MACE-MPA-0 (machine-learned potential) run on Hf-Pd-Al compound Hf2PdAl3 (R-3m) finished: lowest optical phonon at the zone centre (negative if imaginary) = 94.34 cm⁻¹
rVV10 run on HPbSeCl (C2/m) finished: lowest optical phonon at the zone centre (negative if imaginary) = 29.54 cm⁻¹
GGA-PBEsol run on LaScIn2O6 (R-3), on the lattice of LaAlIn2O6 finished: lowest optical phonon at the zone centre (negative if imaginary) = 108.9 cm⁻¹, mean electronic relative permittivity = 4.235, long-wavelength refractive index (mean over directions) = 2.058, birefringence (extraordinary less ordinary index) = -0.062
GGA-PBEsol run on LaHfP2 (R-3m) finished: lowest optical phonon at the zone centre (negative if imaginary) = 107.7 cm⁻¹, resistivity from phonons at 300 K (in the basal plane) = 17.48 μΩ cm, resistivity from phonons at 300 K (along c) = 18.98 μΩ cm, electron-phonon coupling constant λ = 0.307, electrons' mean free path at 300 K = 8.933 nm